Simulation summary

PBEsol run on diplatinum silicide (I4/mmm), neutral antisite Pt on the Si sublattice (Pt_Si), 24-atom simulation cell, Pt-rich chemical potentials finished: ΔE_f = 1.61 eV
MACE-MPA-0+D3(BJ) (machine-learned potential) run on HfZr2TiO8 (I-42m), neutral Zr vacancy, 24-atom cell, from the pure elements finished: ΔE_f = 15.86 eV
PBE run on Al5BN4P2 (P3m1), neutral antisite Al on the P sublattice (Al_P) (3-fold site), supercell size: 36 atoms, reference: pure elements (remark: doubtful: it includes the strain energy of another functional's geometry) finished: ΔE_f = 2.61 eV
PBE+D3(BJ) run on CGeSi2 (P-4m2), neutral antisite C on the Ge sublattice (C_Ge), supercell size: 32 atoms, reference: pure elements (remark: doubtful: it includes the strain energy of another functional's geometry) finished: ΔE_f = -0.89 eV
AM05 run on moly disulfide, neutral Mo vacancy (V_Mo) in a sheet, 36-atom simulation cell, Mo-rich chemical potentials (remark: doubtful: it includes the strain energy of another functional's geometry) finished: ΔE_f = 7.56 eV
rev-vdW-DF2 run on ordered Ga0.75Al0.25As (I222), neutral antisite Al on the As sublattice (Al_As), +0.5% biaxial (100) strain, 32-atom supercell, elemental reference states (remark: doubtful: it includes the strain energy of another functional's geometry) finished: ΔE_f = 2.29 eV
LDA run on TiVO4 (Pc), neutral Ti vacancy, 36-atom cell, from the pure elements (remark: doubtful: it includes the strain energy of another functional's geometry) finished: ΔE_f = 7.09 eV
PBE run on Ga3AlN4 (P3m1), neutral Ga interstitial, 32-atom cell, from the pure elements finished: ΔE_f = 9.08 eV